DFT results

NiGeO3 (R-3), R-3 order with 25% unlike pairs | DFT (PBEsol) | highest spin moment of any atom 1.568 Bohr magnetons
SiO2 (Cc), +1.5% biaxial strain in the (001) plane, other dimensions held | SCAN+rVV10 (remark: doubtful) | reciprocal of the direction-averaged inverse hole effective mass 2.080 m_e
Ca₂YS₃ (P3̄m1, no. 164) | MACE-MPA-0 (machine-learned potential) | formation energy from the elements -2.10 eV atom⁻¹
AlYAg2 (Fm-3m) | DFT (PBEsol) | atomic volume 19.1 Å³ per atom